Computed values

1. CaMg4Si2Sn2Sr (Amm2, No. 38): DFT (LDA) near-Fermi-level density of states (DOS, window half-width ≈ 0.2 eV) 0.356 states/eV per atom